Calculated properties

Sr_Al in wurtzite AlN in P63mc, No. 186 (charge +2, spin 3/2, about Cs symmetry, nucleus: Al with 4 N at 1.84 to 1.91 Å, 1.91 Å from the atom with the most spin, mean of 4 alike) was studied in HSE (remark: the ground state is unsure; the isotropic part lacks core polarization), where its isotropic hyperfine parameter a for ²⁷Al equals -9.04 MHz and its axial part b of the aluminum-27 hyperfine interaction (A∥ = A_iso + 2b) equals 0.26 MHz.